First-principles data

Within r2SCAN+rVV10, a sheet of SnS2 is found to have a calculated smallest direct gap of 2.144 eV.